Simulation summary

| Compound | Symmetry | System | Method | E_form [eV/atom] | lab value |
|---|---|---|---|---|---|
| Mg2HgS3 | Cmc21 | - | DFT-r2SCAN | -1.17 | - |
| CaLaMgTaO6 | P2_1, #4 | - | DFT-HSE06 | -3.23 | - |
| BaW2O4(AsO4)2 | P2_1/c, #14 | - | DFT-r2SCAN | -2.08 | - |
| Nd2Co2Al | Immm, #71 | - | DFT-r2SCAN | -0.16 | - |
| La3ZnSi3 | Cmcm, #63 | - | DFT-r2SCAN | -0.65 | - |
| TaZnAl | Amm2 | - | DFT-r2SCAN | -0.32 | - |
| Y2Mo2C3 | C2/m, #12 | - | DFT-r2SCAN | -0.45 | - |
| Sc2TiN2 | Immm, #71 | - | DFT-r2SCAN | -1.64 | - |
| V2CAs MAX phase | - | - | DFT-r2SCAN | -0.62 | - |
| trigonal bismuth phosphate | - | - | r2SCAN+rVV10 | -2.12 | BiPO4 (monoclinic, P21/c): formation enthalpy = -1173 kJ/mol |
| AlB2-type yttrium diboride | P6/mmm, #191 | - | DFT-r2SCAN | -0.64 | - |
| WSiO5 | C2/c, #15 | - | DFT-HSE06 | -2.39 | - |
| VO2(M1) | P21/c | no spin | DFT-r2SCAN | -2.57 | VO2 (P21/c): formation enthalpy = -714.1 kJ/mol (298 K) |
| InNbS2 | P-6m2, #187 | - | r2SCAN+rVV10 | -1.04 | - |
| CsMo3Se3 | P6_3/m, #176 | - | r2SCAN+rVV10 | -0.86 | - |
| GdCuO2 | R-3m | - | DFT-r2SCAN | -2.50 | - |
| Sr2LuPt7P3 | I-4m2, #119 | - | DFT-r2SCAN | -1.12 | - |
| MgZnS2 | P-4m2 | - | r2SCAN+rVV10 | -1.30 | - |
| CuGa2AsSe2 | I-4m2, #119 | - | DFT-r2SCAN | -0.52 | - |
| CsCo3O6 | C2/m | - | DFT-r2SCAN | -1.38 | - |
| CaV4Se8 | F-43m, #216 | - | DFT-r2SCAN | -1.01 | - |
| Gd3Cu4P4O2 | I4/mmm, #139 | - | r2SCAN+U | -1.53 | - |
| tau-boride Zr2Co21B6 | - | - | DFT-r2SCAN | -0.20 | - |
| Y2Ga3 | Cmcm, #63 | - | DFT-r2SCAN | -0.77 | - |